transition-state theory on optB88-vdW//r2SCAN+rVV10 run on OH-terminated amorphous HfO2 (6.7 OH nm⁻²), tris(cyclopentadienyl)lanthanum adsorbed on a full inhibitor layer of (dimethylamino)trimethylsilane (bound by SiMe3(NMe2) + H* → SiC3H9* + C2H7N; 2.5 per nm²), less one molecule per cell,, 1.19 nm² supercell (remark: not checked against measurements; one patch of a glass that a learned potential made; with estimated vibrations) finished: Arrhenius activation energy E_a,des for desorption of the intact molecule, T = 250 °C = 1.50 eV, log10[k_des,mol (s⁻¹)] at 150 °C = 1.6, log10[k_des,mol (s⁻¹)] at 250 °C = 5.0, log10[k_des,mol (s⁻¹)] at 350 °C = 7.3
transition-state theory on r2SCAN+rVV10 run on bare Cu(111), reaction CCTBA → Co2(CO)5(C6H10)* + CO* (CCTBA = dicobalt hexacarbonyl tert-butylacetylene) at a full inhibitor layer of aniline (bound by aniline → C6H6N* + ½ H2; 5.4 per nm²), less one molecule per cell,, 1.48 nm² cell, gas at 10 Pa (remark: not checked against measurements; a higher saddle may lie on the way; a surface atom is drawn up, over an unknown barrier; an unconfirmed saddle; with estimated vibrations) finished: k_B T² d ln k/dT for the reaction from the adsorbed state at 250 °C = 2.97 eV, log10 A (s⁻¹), reaction from the adsorbed state, 250 °C = 14.6, base-10 logarithm of the unimolecular rate constant from the adsorbed state in s⁻¹ at 250 °C = -14.0, lg(r_f / s⁻¹) per site, reverse reaction excluded, T = 250 °C = -22.3
r2SCAN+rVV10 run on amorphous SiO2 with 4.1 OH per nm², reaction O-H* + RuCpEt(CO)2 → O-Ru(C5H5)(CO)2* + C2H6 (RuCpEt(CO)2 = dicarbonyl(cyclopentadienyl)(ethyl)ruthenium) at a full inhibitor layer of acetic acid (bound by AcOH + OH* → C2H3O2* + H2O; 3.4 per nm²), 1.45 nm² cell (remark: not checked against measurements; a spectator ligand has slipped on or left its metal; one patch of a glass that a learned potential made; the slab has a lower form) finished: ΔE_r for forming the adsorbed products from the non-interacting reactants = 0.55 eV
rev-vdW-DF2//r2SCAN+rVV10 run on bare W(110), reaction Hf(MeCp)2Me(OMe) → Hf(MeCp)2(OMe)* + Me* (Hf(MeCp)2Me(OMe) = methoxo(methyl)bis(methylcyclopentadienyl)hafnium) at a full inhibitor layer of aniline (bound by aniline → C6H6N* + ½ H2; 2.7 per nm²), 1.48 nm² cell (remark: not checked against measurements; a product has no bond to the surface, and might desorb) finished: ΔE_r for forming the adsorbed products from the non-interacting reactants = 2.20 eV
optB88-vdW//r2SCAN+rVV10 run on TiN (100), bare, reaction Mo(CO)6 → Mo(CO)5* + CO* at a full inhibitor layer of 2,2,6,6-tetramethyl-3,5-heptanedione (enol) (bound by Hthd → C11H19O2* + ½ H2; 1.7 per nm²), 1.78 nm² supercell (remark: not checked against measurements; an unconfirmed saddle) finished: saddle-point energy relative to the isolated reactants = 0.20 eV, ΔE‡ shift of the TS level by the inhibitor (inhibited − uninhibited, best site on each) = 1.02 eV
r2SCAN+rVV10 run on Ru(0001) (clean surface), reaction Ru(EtCp)2 → C14H17Ru* + H* (by C-H scission; Ru(EtCp)2 = bis(ethylcyclopentadienyl)ruthenium) at a full inhibitor layer of acetone (bound by acetone → C3H5O* + ½ H2; 4.4 per nm²), less one molecule per cell,, 1.57 nm² supercell (remark: an unconfirmed saddle; the inhibitors move aside, over an unknown barrier) finished: interatomic distance between the reacting carbon and hydrogen atoms at the transition state = 1.56 Å, interatomic distance between the reacting hydrogen and ruthenium atoms at the transition state = 1.68 Å, interatomic distance between the reacting carbon and ruthenium atoms at the transition state = 2.16 Å
transition-state theory on r2SCAN+rVV10 run on (0001) face of beta-Si3N4 carrying 6.0 silicon-hydrogen bonds and 6.0 NH groups per square nanometre, bis(ethylcyclopentadienyl)ruthenium adsorbed, supercell area 1.50 nm², p_gas = 10 Pa (remark: not checked against measurements) finished: base-10 logarithm of the equilibrium fractional coverage of the intact adsorbate at 250 °C, without reactions = -7.1